1. 4H-SiC, vacancy on the silicon sublattice complexed with fluorine incorporated on the carbon sublattice, 4H polytype, charge -1, Cs symmetry: RPBE at r2SCAN's lattice mean distance from F to 2 Si neighbours (for the defect's F) 1.953 Å